Calculated properties

A surface Mo atom (bonded to O and 10 Mo, and to N of the adsorbate; 1.2 Å below the adsorbate-free surface's top heavy atom) beside adsorbed atomic N on Mo(110), with half a layer of O in threefold hollows (2×1) (coverage 0.89 per nm²) was studied in PBEsol ΔSCF on r2SCAN+rVV10 geometries, where its EB(Mo 3d5/2) (EF = 0, calibrated to one experimental line) equals 228.11 eV and its Mo 3d5/2 relative binding energy (substrate line set to zero) equals 0.21 eV.